Relaxed structures from a DFT study of P at the coincidence interface of W(001) with TiN(001)

They can include metastable forms and reference structures, such as a clean host or a free molecule. Learned potentials proposed many of the starting structures, and made any amorphous part.

A periodic cell (N36PTi36W70), relaxed in r2SCAN with the first 26 atoms held:
143
Lattice="6.3378 6.3378 0 -6.3378 6.3378 0 -0.3245 -0.1591 23.2528" pbc="T T T"
N -2.118 2.062 18.87
N -2.119 6.201 18.91
Ti 0.068 2.067 19.05
Ti -2.116 4.141 18.964
Ti 2.026 4.206 18.97
Ti -4.272 6.193 19.004
Ti 0.036 6.19 19.003
Ti 2.041 8.398 19.037
Ti 0.068 10.536 18.996
N -4.201 4.13 19.093
N -0.037 4.132 19.072
Ti 4.22 6.175 19.131
N -6.37 6.317 19.1
N 2.133 6.314 19.102
N -4.193 8.297 19.132
N -0.04 8.288 19.119
Ti -2.117 8.389 19.137
N -2.12 10.441 19.359
W -0.519 0.673 21.23
W -3.765 3.986 21.232
W -0.496 3.985 21.228
W 2.596 7.008 21.234
W -3.68 7.329 21.275
W -0.574 7.338 21.261
W 2.849 3.907 21.353
W -0.785 10.265 21.368
W -0.205 0.959 1.13
W -3.368 4.119 1.12
W -0.22 4.118 1.123
W -3.386 7.27 1.142
W -0.199 7.272 1.136
W 2.954 7.298 1.137
W 2.946 4.122 1.154
W -0.196 10.46 1.158
W -1.789 2.53 2.687
W 1.374 2.524 2.704
W -4.955 5.694 2.709
W -1.789 5.69 2.69
W 1.377 5.696 2.705
W 4.549 5.703 2.723
W -1.788 8.86 2.74
W 1.387 8.863 2.708
W -0.198 0.934 4.287
W -3.367 4.102 4.285
W -0.197 4.105 4.298
W 2.973 4.104 4.293
W -3.368 7.269 4.299
W -0.195 7.274 4.29
W 2.972 7.274 4.313
W -0.196 10.442 4.302
W -1.777 2.51 5.862
W 1.395 2.511 5.867
W -4.948 5.678 5.884
W -1.776 5.683 5.862
W 1.396 5.683 5.87
W 4.56 5.68 5.888
W 1.393 8.846 5.883
W -1.776 8.851 5.9
W -0.185 0.919 7.44
W -3.355 4.088 7.441
W 2.987 4.093 7.441
W -0.182 7.264 7.442
W -0.182 4.093 7.459
W -3.357 7.257 7.461
W 2.982 7.257 7.491
W -0.187 10.423 7.45
W -1.737 2.52 9.039
W 1.396 2.514 9.029
W -1.751 5.66 9.017
W -4.949 5.649 9.066
W 1.375 5.638 9.059
W 4.586 5.662 9.081
W -1.774 8.825 9.089
W 1.403 8.845 9.087
P 3.007 7.251 10.262
W -0.135 1.149 10.546
W 2.853 4.031 10.545
W -3.087 4.114 10.544
W -0.23 7.095 10.549
W -0.169 10.414 10.546
W -3.421 7.146 10.56
N -0.067 1.975 12.528
N -2.212 4.123 12.516
Ti -0.033 4.142 12.514
N -0.029 6.321 12.545
Ti -2.215 1.983 12.586
N 2.132 4.16 12.57
Ti 2.129 6.313 12.597
Ti -2.107 6.212 12.666
N -4.199 6.327 12.669
Ti -4.306 8.422 12.681
N -0.042 10.483 12.712
Ti -4.334 4.126 12.821
Ti -6.378 6.191 12.816
N 4.214 6.228 12.842
Ti -0.022 8.437 12.835
N 2.043 8.396 12.841
Ti -2.093 10.491 12.821
N -2.115 8.405 12.853
N -2.126 2.045 14.74
Ti -0.035 2.031 14.697
Ti -2.137 4.135 14.696
N -0.025 4.142 14.653
Ti -0.016 6.249 14.727
N -4.245 4.15 14.837
Ti 2.085 4.157 14.76
N -2.126 6.241 14.78
N 2.078 6.247 14.783
N -6.361 6.267 14.85
Ti -4.208 6.297 14.789
Ti 4.174 6.284 14.832
Ti -2.179 8.332 14.807
Ti 2.117 8.342 14.839
N -4.264 8.383 14.815
N -0.028 8.364 14.872
N -2.143 10.484 14.88
Ti -0.034 10.487 14.881
N -0.003 2.037 16.9
Ti -4.217 4.132 16.915
N -2.118 4.136 16.868
Ti -0.025 4.124 16.869
N 2.093 4.14 16.905
N -0.01 6.244 16.891
N -4.237 6.26 16.916
Ti -2.118 6.294 16.948
N 2.09 8.362 16.947
Ti -2.111 1.996 16.968
N 4.211 6.238 16.972
Ti -6.376 6.294 16.955
Ti 2.12 6.273 16.97
Ti -0.057 8.346 16.982
Ti -4.213 8.366 16.984
N -2.129 8.38 16.986
Ti -2.137 10.466 17.017
N -0.02 10.478 16.962
W -2.124 2.376 22.724
W -2.122 5.554 22.726
W 1.026 2.385 22.767
W -5.282 5.543 22.754
W 1.035 5.542 22.751
W 4.21 5.582 22.842
W 1.062 8.725 22.767
W -2.125 8.695 22.904

A periodic cell (N36PTi36W70), relaxed in r2SCAN with the first 26 atoms held:
143
Lattice="6.3378 6.3378 0 -6.3378 6.3378 0 -0.3245 -0.1591 23.2528" pbc="T T T"
N -2.118 2.062 18.87
N -2.119 6.201 18.91
Ti 0.068 2.067 19.05
Ti -2.116 4.141 18.964
Ti 2.026 4.206 18.97
Ti -4.272 6.193 19.004
Ti 0.036 6.19 19.003
Ti 2.041 8.398 19.037
Ti 0.068 10.536 18.996
N -4.201 4.13 19.093
N -0.037 4.132 19.072
Ti 4.22 6.175 19.131
N -6.37 6.317 19.1
N 2.133 6.314 19.102
N -4.193 8.297 19.132
N -0.04 8.288 19.119
Ti -2.117 8.389 19.137
N -2.12 10.441 19.359
W -0.519 0.673 21.23
W -3.765 3.986 21.232
W -0.496 3.985 21.228
W 2.596 7.008 21.234
W -3.68 7.329 21.275
W -0.574 7.338 21.261
W 2.849 3.907 21.353
W -0.785 10.265 21.368
W -0.193 0.912 1.146
W -3.358 4.072 1.132
W -0.209 4.072 1.133
W -0.192 7.227 1.145
W 2.961 7.252 1.145
W 2.955 4.075 1.17
W -3.376 7.225 1.151
W -0.185 10.413 1.166
W -1.772 2.466 2.697
W 1.393 2.46 2.727
W -4.939 5.63 2.724
W -1.776 5.624 2.708
W 1.391 5.631 2.72
W 4.563 5.638 2.742
W 1.399 8.799 2.723
W -1.774 8.795 2.752
W -0.176 0.849 4.314
W -3.35 4.017 4.307
W -0.179 4.02 4.312
W 2.993 4.02 4.316
W -3.347 7.183 4.311
W -0.18 7.185 4.306
W 2.99 7.191 4.314
W -0.18 10.358 4.314
W -1.757 2.409 5.869
W 1.413 2.404 5.882
W -4.929 5.573 5.915
W -1.738 5.56 5.889
W 1.411 5.572 5.903
W 4.599 5.587 5.912
W -1.749 8.746 5.914
W 1.404 8.743 5.904
W -0.144 0.81 7.516
W -3.353 3.982 7.461
W -0.147 3.95 7.508
W 3.024 3.998 7.473
W -3.306 7.093 7.464
W -0.162 7.137 7.463
W 2.992 7.116 7.468
W -0.166 10.3 7.47
P 1.747 2.342 8.738
W -1.814 2.355 8.946
W -1.731 5.519 9.087
W 4.643 5.501 9.14
W 1.398 5.558 9.122
W -1.79 8.674 9.108
W 1.44 8.686 9.087
W -4.98 5.513 9.164
W 0.208 2.023 10.482
W -0.152 10.195 10.544
W 2.714 3.831 10.568
W -3.045 3.857 10.597
W -3.492 7.036 10.593
W -0.17 7.031 10.556
W 3.242 7.086 10.617
Ti -0.001 4.204 12.448
Ti -6.357 6.335 12.405
N -0.019 2.098 12.589
N -2.195 4.18 12.582
N 2.113 4.191 12.649
N -4.222 6.39 12.646
N -0.056 6.361 12.598
N 4.135 6.399 12.611
Ti -2.116 2.137 12.687
Ti -4.358 4.28 12.743
Ti -2.098 6.244 12.659
Ti 1.98 6.259 12.712
N -0.055 10.543 12.655
Ti -2.116 10.618 12.663
N 2.034 8.433 12.809
Ti -4.246 8.471 12.751
Ti -0.039 8.474 12.829
N -2.114 8.458 12.879
Ti -0.026 2.07 14.705
Ti -2.143 4.182 14.737
N -0.026 4.179 14.709
N -6.368 6.322 14.745
Ti 4.192 6.331 14.721
N -2.125 2.081 14.772
N -4.255 4.199 14.811
Ti 2.1 4.189 14.791
Ti -4.242 6.323 14.761
N -2.144 6.291 14.788
Ti -0.04 6.281 14.77
N 2.088 6.301 14.812
N -4.258 8.42 14.836
Ti -2.166 8.414 14.811
Ti 2.129 8.409 14.784
N -2.144 10.547 14.831
Ti -0.052 10.567 14.819
N -0.03 8.416 14.869
N -0.005 2.047 16.897
Ti -0.025 4.142 16.905
Ti -4.234 4.155 16.907
N -2.125 4.159 16.873
N 2.098 4.162 16.91
N -4.248 6.281 16.901
N -0.015 6.271 16.9
Ti 2.125 6.299 16.948
N 4.213 6.262 16.929
N 2.085 8.387 16.937
N -0.026 10.51 16.933
Ti -2.116 2.007 16.953
Ti -6.386 6.309 16.968
Ti -2.125 6.319 16.952
Ti -4.216 8.381 16.977
N -2.128 8.406 16.988
Ti -0.051 8.378 16.972
Ti -2.133 10.505 17.014
W -2.118 2.35 22.732
W -2.116 5.531 22.734
W 1.032 2.36 22.778
W -5.278 5.518 22.761
W 1.043 5.517 22.757
W 1.067 8.701 22.776
W 4.214 5.558 22.853
W -2.121 8.673 22.909

A slab (N36PTi36W71), relaxed in r2SCAN with the first 26 atoms held:
144
Lattice="6.3378 6.3378 0 -6.3378 6.3378 0 0 0 34.14" pbc="T T F"
N 4.22 8.4 12.74
Ti -2.116 4.141 12.835
Ti 2.026 4.206 12.84
N -2.119 6.201 12.781
Ti 0.068 2.067 12.921
N -0.037 4.132 12.942
Ti -4.272 6.193 12.874
Ti 0.036 6.19 12.873
Ti 2.041 8.398 12.907
Ti 0.068 10.536 12.866
Ti 4.22 6.175 13.001
N 2.133 6.314 12.973
N 6.306 6.317 12.971
N -4.193 8.297 13.003
N -0.04 8.288 12.989
Ti -2.117 8.389 13.007
N 2.137 10.468 12.963
N -2.12 10.441 13.229
W -0.519 0.673 15.1
W -3.765 3.986 15.102
W -0.496 3.985 15.098
W 2.596 7.008 15.104
W -3.68 7.329 15.145
W -0.574 7.338 15.132
W 2.849 3.907 15.223
W -0.785 10.265 15.238
N -0.007 2.017 6.5
N -2.119 4.128 6.495
N 2.115 4.127 6.529
N -4.228 6.245 6.506
N -0.009 6.246 6.504
N 4.219 6.242 6.501
N -2.118 8.355 6.508
N 2.108 8.355 6.502
N -0.013 10.465 6.53
Ti 4.219 8.355 6.645
Ti -0.006 4.128 6.668
Ti -2.119 6.243 6.653
Ti 2.111 6.243 6.678
Ti -4.227 8.354 6.68
Ti -0.009 8.355 6.681
Ti -2.118 10.468 6.691
Ti 2.108 10.467 6.669
Ti -0.009 12.581 6.68
N -2.119 6.245 8.645
N 4.22 8.354 8.639
Ti 0.001 2.016 8.666
Ti -2.119 4.132 8.657
N -0.006 4.128 8.655
Ti 2.104 4.135 8.713
Ti -4.239 6.24 8.677
Ti 0.002 6.24 8.675
N 2.112 6.246 8.68
Ti 4.22 6.241 8.66
N -4.227 8.358 8.685
Ti -2.118 8.357 8.668
N -0.009 8.358 8.685
Ti 2.1 8.356 8.669
N -2.118 10.469 8.699
Ti -0.003 10.472 8.714
N 2.107 10.467 8.659
N -0.01 12.583 8.683
Ti -0.018 4.12 10.746
N 0.006 2.023 10.804
N -2.119 4.132 10.767
N 2.114 4.132 10.808
N -4.233 6.245 10.794
N -0.003 6.245 10.791
N 4.22 6.229 10.835
Ti -2.118 6.288 10.802
Ti 2.136 6.276 10.796
Ti -4.198 8.347 10.82
Ti -0.041 8.346 10.816
Ti 4.224 8.324 10.817
N -2.118 8.373 10.847
N 2.097 8.36 10.803
Ti -2.116 10.459 10.844
N -0.012 10.469 10.819
Ti 2.115 10.459 10.755
Ti -0.034 12.614 10.8
W -2.131 2.385 16.594
W 1.019 2.394 16.636
W -5.288 5.552 16.624
W -2.13 5.563 16.599
W 1.023 5.551 16.619
W 1.055 8.734 16.637
W 4.202 5.59 16.712
W -2.131 8.704 16.777
W -3.707 3.975 18.245
W -0.558 3.974 18.246
W -0.543 0.814 18.256
W 2.606 3.979 18.277
W -3.725 7.127 18.267
W -0.537 7.128 18.261
W 2.616 7.153 18.259
W -0.534 10.316 18.282
W -2.133 2.393 19.809
W 1.03 2.387 19.83
W -5.299 5.557 19.831
W -2.134 5.552 19.818
W 1.035 5.559 19.831
W 4.206 5.565 19.847
W 1.042 8.727 19.831
W -2.133 8.724 19.861
W -0.549 0.804 21.413
W -3.717 3.971 21.412
W -0.548 3.974 21.42
W 2.621 3.972 21.418
W -3.719 7.14 21.423
W -0.548 7.14 21.412
W 2.621 7.143 21.425
W -0.549 10.309 21.419
W -2.129 2.391 22.987
W 1.033 2.391 22.998
W -5.303 5.555 23.006
W -2.129 5.554 22.995
W 1.032 5.553 23.006
W 4.198 5.558 23.009
W -2.136 8.722 23.01
W 1.038 8.719 23.003
W -0.554 0.817 24.568
W -3.703 3.966 24.567
W -0.533 3.989 24.606
W 2.6 3.971 24.558
W -3.708 7.149 24.589
W -0.548 7.12 24.557
W 2.618 7.139 24.603
W -0.559 10.298 24.555
W -2.104 2.416 26.14
W -5.3 5.558 26.137
W 1.039 2.393 26.185
W 4.178 5.543 26.19
W -2.125 5.561 26.184
W 1.038 5.559 26.234
W -2.131 8.728 26.173
W 1.023 8.699 26.188
W -0.641 0.698 27.639
W -3.819 3.879 27.638
W 2.641 3.888 27.576
W -3.727 7.131 27.646
W -0.631 7.164 27.577
W -0.49 10.361 27.602
W 2.831 7.352 27.656
P -5.279 5.578 28.764

A slab (N36PTi36W71), relaxed in r2SCAN with the first 26 atoms held:
144
Lattice="6.3378 6.3378 0 -6.3378 6.3378 0 0 0 34.14" pbc="T T F"
N 4.22 8.4 12.74
Ti -2.116 4.141 12.835
Ti 2.026 4.206 12.84
N -2.119 6.201 12.781
Ti 0.068 2.067 12.921
N -0.037 4.132 12.942
Ti -4.272 6.193 12.874
Ti 0.036 6.19 12.873
Ti 2.041 8.398 12.907
Ti 0.068 10.536 12.866
Ti 4.22 6.175 13.001
N 2.133 6.314 12.973
N 6.306 6.317 12.971
N -4.193 8.297 13.003
N -0.04 8.288 12.989
Ti -2.117 8.389 13.007
N 2.137 10.468 12.963
N -2.12 10.441 13.229
W -0.519 0.673 15.1
W -3.765 3.986 15.102
W -0.496 3.985 15.098
W 2.596 7.008 15.104
W -3.68 7.329 15.145
W -0.574 7.338 15.132
W 2.849 3.907 15.223
W -0.785 10.265 15.238
N -0.006 2.019 6.5
N -2.118 4.131 6.495
N 2.115 4.129 6.528
N -4.228 6.248 6.506
N -0.008 6.249 6.504
N 4.22 6.244 6.5
N -2.118 8.357 6.508
N 2.109 8.357 6.502
N -0.013 10.467 6.53
Ti 4.22 8.357 6.644
Ti -0.005 4.13 6.667
Ti -2.119 6.245 6.652
Ti 2.112 6.245 6.678
Ti -4.227 8.356 6.68
Ti -0.008 8.357 6.681
Ti -2.117 10.47 6.691
Ti 2.108 10.469 6.669
Ti -0.009 12.583 6.679
N -2.118 6.247 8.644
N 4.22 8.356 8.639
Ti 0.002 2.018 8.665
Ti -2.118 4.134 8.656
N -0.006 4.13 8.655
Ti 2.105 4.137 8.712
Ti -4.238 6.242 8.677
Ti 0.003 6.242 8.674
N 2.113 6.248 8.68
Ti 4.221 6.242 8.66
N -4.227 8.359 8.685
Ti -2.118 8.359 8.668
N -0.009 8.36 8.684
Ti 2.101 8.357 8.668
N -2.117 10.47 8.699
Ti -0.002 10.474 8.714
N 2.108 10.469 8.659
N -0.01 12.585 8.683
Ti -0.018 4.121 10.746
N 0.007 2.024 10.804
N -2.119 4.133 10.767
N 2.114 4.133 10.808
N -4.233 6.246 10.794
N -0.003 6.246 10.79
N 4.22 6.23 10.835
Ti -2.118 6.289 10.802
Ti 2.136 6.277 10.795
Ti -4.197 8.348 10.819
Ti -0.041 8.347 10.816
Ti 4.224 8.325 10.817
N -2.118 8.374 10.847
N 2.097 8.361 10.803
Ti -2.116 10.461 10.844
N -0.012 10.47 10.819
Ti 2.116 10.46 10.755
Ti -0.033 12.615 10.8
W -2.131 2.386 16.593
W 1.019 2.395 16.637
W -5.288 5.553 16.623
W -2.13 5.564 16.599
W 1.024 5.551 16.62
W 1.055 8.734 16.637
W 4.202 5.591 16.712
W -2.131 8.705 16.778
W -3.707 3.975 18.246
W -0.559 3.974 18.247
W -0.544 0.815 18.256
W 2.605 3.979 18.277
W -3.726 7.126 18.268
W -0.538 7.127 18.261
W 2.615 7.153 18.258
W -0.535 10.317 18.284
W -2.134 2.392 19.811
W 1.029 2.388 19.831
W -5.3 5.558 19.826
W -2.134 5.552 19.819
W 1.034 5.559 19.831
W 4.205 5.565 19.845
W 1.041 8.727 19.83
W -2.132 8.725 19.863
W -0.55 0.805 21.413
W -3.719 3.972 21.412
W -0.55 3.973 21.423
W 2.618 3.972 21.418
W -3.719 7.141 21.426
W -0.548 7.139 21.412
W 2.62 7.144 21.418
W -0.549 10.312 21.422
W -2.129 2.393 22.997
W 1.029 2.392 23.004
W -5.301 5.558 22.991
W -2.129 5.551 23.002
W 1.028 5.551 23.006
W 4.197 5.561 23.004
W -2.137 8.722 23.016
W 1.039 8.719 22.999
W -0.554 0.819 24.568
W -3.703 3.968 24.568
W -0.553 3.97 24.633
W 2.588 3.977 24.562
W -3.715 7.144 24.58
W -0.545 7.108 24.561
W 2.622 7.144 24.575
W -0.546 10.314 24.567
W -5.299 5.562 26.123
W -2.134 8.725 26.144
W -2.134 2.389 26.178
W 1.044 2.384 26.203
W 4.183 5.546 26.165
W -2.137 5.566 26.203
W 1.032 5.555 26.215
W 1.024 8.705 26.164
W 2.682 3.968 27.597
W 5.784 6.875 27.646
W -3.705 7.154 27.636
W -0.554 7.205 27.597
W 2.714 7.236 27.581
W 2.353 10.305 27.645
W -0.455 10.405 27.701
P -2.108 8.752 28.748

A slab (N36PTi36W71), relaxed in r2SCAN with the first 26 atoms held:
144
Lattice="6.3378 6.3378 0 -6.3378 6.3378 0 0 0 34.14" pbc="T T F"
N 4.22 8.4 12.74
Ti -2.116 4.141 12.835
Ti 2.026 4.206 12.84
N -2.119 6.201 12.781
Ti 0.068 2.067 12.921
N -0.037 4.132 12.942
Ti -4.272 6.193 12.874
Ti 0.036 6.19 12.873
Ti 2.041 8.398 12.907
Ti 0.068 10.536 12.866
Ti 4.22 6.175 13.001
N 2.133 6.314 12.973
N 6.306 6.317 12.971
N -4.193 8.297 13.003
N -0.04 8.288 12.989
Ti -2.117 8.389 13.007
N 2.137 10.468 12.963
N -2.12 10.441 13.229
W -0.519 0.673 15.1
W -3.765 3.986 15.102
W -0.496 3.985 15.098
W 2.596 7.008 15.104
W -3.68 7.329 15.145
W -0.574 7.338 15.132
W 2.849 3.907 15.223
W -0.785 10.265 15.238
N -0.007 2.018 6.5
N -2.119 4.129 6.495
N 2.115 4.128 6.529
N -4.228 6.246 6.506
N -0.009 6.247 6.504
N 4.219 6.243 6.501
N -2.119 8.355 6.508
N 2.108 8.356 6.502
N -0.013 10.466 6.53
Ti 4.219 8.355 6.645
Ti -0.006 4.128 6.668
Ti -2.12 6.243 6.653
Ti 2.11 6.243 6.678
Ti -4.227 8.355 6.68
Ti -0.01 8.355 6.681
Ti -2.118 10.47 6.69
Ti 2.107 10.467 6.669
Ti -0.009 12.582 6.679
N -2.119 6.245 8.645
N 4.219 8.355 8.639
Ti 0.002 2.017 8.666
Ti -2.119 4.133 8.656
N -0.007 4.129 8.655
Ti 2.104 4.136 8.713
Ti -4.239 6.24 8.677
Ti 0.002 6.24 8.675
N 2.112 6.246 8.68
Ti 4.22 6.241 8.66
N -4.227 8.358 8.685
Ti -2.118 8.358 8.668
N -0.01 8.358 8.685
Ti 2.099 8.356 8.668
N -2.118 10.469 8.699
Ti -0.003 10.473 8.714
N 2.107 10.467 8.659
N -0.01 12.583 8.683
Ti -0.019 4.12 10.746
N 0.006 2.023 10.804
N -2.119 4.132 10.767
N 2.114 4.132 10.808
N -4.233 6.245 10.794
N -0.003 6.245 10.791
N 4.219 6.23 10.835
Ti -2.118 6.288 10.802
Ti 2.135 6.276 10.796
Ti -4.198 8.347 10.82
Ti -0.041 8.346 10.816
Ti 4.224 8.324 10.817
N -2.119 8.373 10.847
N 2.097 8.36 10.803
Ti -2.116 10.46 10.845
N -0.012 10.469 10.82
Ti 2.115 10.459 10.756
Ti -0.034 12.614 10.801
W -2.131 2.388 16.592
W 1.019 2.397 16.637
W -5.287 5.555 16.623
W -2.129 5.566 16.6
W 1.024 5.554 16.62
W 1.055 8.737 16.638
W 4.203 5.593 16.712
W -2.131 8.706 16.777
W -3.706 3.98 18.246
W -0.558 3.979 18.247
W -0.543 0.82 18.256
W 2.607 3.983 18.278
W -3.725 7.132 18.267
W -0.538 7.133 18.262
W 2.616 7.157 18.261
W -0.534 10.322 18.283
W -2.133 2.399 19.808
W 1.03 2.394 19.832
W -5.298 5.565 19.831
W -2.133 5.559 19.819
W 1.035 5.565 19.828
W 4.206 5.572 19.847
W 1.043 8.733 19.832
W -2.131 8.733 19.861
W -0.55 0.814 21.414
W -3.716 3.979 21.413
W -0.548 3.982 21.424
W 2.621 3.983 21.42
W -0.545 7.149 21.414
W -3.715 7.152 21.423
W 2.62 7.151 21.426
W -0.545 10.322 21.421
W -2.134 2.395 22.981
W 1.032 2.398 23.001
W -5.295 5.573 23.005
W -2.131 5.562 22.999
W 1.032 5.563 23.003
W 4.205 5.565 23.008
W -2.135 8.733 23.008
W 1.036 8.735 23.002
W -0.548 0.822 24.573
W -3.709 3.984 24.573
W -0.554 3.977 24.609
W 2.608 3.964 24.565
W -0.566 7.138 24.564
W -3.699 7.169 24.597
W 2.62 7.151 24.606
W -0.533 10.335 24.563
W -2.117 2.416 26.146
W 1.042 2.395 26.204
W 1.008 5.54 26.173
W 4.186 5.543 26.173
W -5.272 5.599 26.175
W -2.136 5.575 26.204
W 1.012 8.718 26.169
W -2.105 8.766 26.179
W 2.534 3.972 27.638
W 5.606 7.023 27.624
W -0.555 7.071 27.637
W -3.544 7.323 27.627
W 2.49 10.143 27.622
W -0.38 10.486 27.59
W 2.757 7.292 27.697
P 1.139 5.673 28.725

A slab (N36PTi36W71), relaxed in r2SCAN with the first 26 atoms held:
144
Lattice="6.3378 6.3378 0 -6.3378 6.3378 0 0 0 34.14" pbc="T T F"
N 4.22 8.4 12.74
Ti -2.116 4.141 12.835
Ti 2.026 4.206 12.84
N -2.119 6.201 12.781
Ti 0.068 2.067 12.921
N -0.037 4.132 12.942
Ti -4.272 6.193 12.874
Ti 0.036 6.19 12.873
Ti 2.041 8.398 12.907
Ti 0.068 10.536 12.866
Ti 4.22 6.175 13.001
N 2.133 6.314 12.973
N 6.306 6.317 12.971
N -4.193 8.297 13.003
N -0.04 8.288 12.989
Ti -2.117 8.389 13.007
N 2.137 10.468 12.963
N -2.12 10.441 13.229
W -0.519 0.673 15.1
W -3.765 3.986 15.102
W -0.496 3.985 15.098
W 2.596 7.008 15.104
W -3.68 7.329 15.145
W -0.574 7.338 15.132
W 2.849 3.907 15.223
W -0.785 10.265 15.238
P -0.026 10.461 4.965
N -0.009 2.017 6.501
N -2.124 4.13 6.492
N 2.113 4.128 6.528
N -0.011 6.249 6.505
N -4.222 6.257 6.535
N 4.206 6.254 6.529
N -2.131 8.345 6.533
N 2.115 8.345 6.531
Ti -0.016 8.291 6.608
Ti -2.185 10.467 6.609
Ti 2.163 10.467 6.606
Ti -0.015 12.645 6.613
Ti -0.013 4.128 6.677
Ti -2.132 6.25 6.658
Ti 2.116 6.254 6.681
Ti -4.223 8.345 6.684
Ti 4.208 8.35 6.65
N -0.013 10.469 6.715
N -2.122 6.246 8.648
N 4.216 8.354 8.642
N 2.108 10.468 8.645
Ti -0.001 2.025 8.676
Ti -2.117 4.133 8.664
N -0.003 4.13 8.662
Ti 2.108 4.136 8.722
Ti -4.251 6.229 8.68
Ti 0 6.236 8.685
N 2.112 6.249 8.68
Ti 4.227 6.232 8.662
N -4.228 8.356 8.686
Ti -2.111 8.368 8.668
N -0.01 8.352 8.665
Ti 2.088 8.368 8.671
N -2.126 10.47 8.679
Ti -0.012 10.47 8.723
N -0.011 12.588 8.665
Ti -0.024 4.119 10.735
N 0.007 2.021 10.807
N -2.122 4.133 10.77
N 2.114 4.132 10.808
N -4.235 6.246 10.796
N -0.003 6.248 10.792
N 4.219 6.228 10.839
Ti -2.12 6.292 10.803
Ti 2.137 6.278 10.798
Ti -4.195 8.347 10.821
Ti -0.044 8.346 10.836
Ti 4.222 8.323 10.817
N 2.095 8.36 10.806
N -0.012 10.468 10.802
Ti 2.118 10.459 10.773
Ti -0.036 12.617 10.82
N -2.119 8.375 10.851
Ti -2.112 10.459 10.866
W -2.131 2.386 16.593
W 1.02 2.395 16.637
W -5.288 5.554 16.624
W -2.129 5.565 16.599
W 1.025 5.552 16.62
W 1.055 8.735 16.637
W 4.202 5.592 16.711
W -2.131 8.706 16.777
W -3.706 3.977 18.247
W -0.557 3.977 18.247
W -0.543 0.817 18.257
W 2.607 3.982 18.277
W -3.725 7.129 18.266
W -0.537 7.129 18.261
W 2.616 7.156 18.261
W -0.533 10.319 18.284
W -2.132 2.396 19.811
W 1.03 2.391 19.831
W -5.298 5.56 19.831
W -2.132 5.555 19.818
W 1.036 5.562 19.833
W 4.207 5.569 19.847
W 1.043 8.73 19.831
W -2.131 8.728 19.864
W -0.549 0.808 21.415
W -3.716 3.975 21.413
W -0.547 3.977 21.421
W 2.622 3.976 21.417
W -3.716 7.145 21.419
W -0.546 7.144 21.412
W 2.622 7.147 21.425
W -0.546 10.315 21.423
W -2.13 2.394 22.987
W 1.032 2.396 22.998
W -5.299 5.562 22.999
W -2.127 5.556 22.996
W 1.032 5.556 23.006
W 4.202 5.561 23.007
W -2.133 8.728 23.012
W 1.038 8.725 23.001
W -0.552 0.819 24.572
W -3.704 3.972 24.571
W -0.54 3.983 24.612
W 2.601 3.965 24.555
W -0.558 7.123 24.554
W 2.62 7.144 24.597
W -3.697 7.162 24.573
W -0.547 10.313 24.57
W -2.111 2.413 26.147
W -5.27 5.592 26.145
W 1.055 2.395 26.197
W 4.172 5.521 26.168
W -2.128 5.577 26.197
W 1.029 5.553 26.217
W -2.132 8.73 26.213
W 0.997 8.697 26.167
W 2.61 3.948 27.571
W 5.631 6.955 27.629
W -0.573 7.137 27.57
W -3.693 7.163 27.583
W 2.812 7.34 27.643
W 2.434 10.155 27.627
W -0.341 10.521 27.639
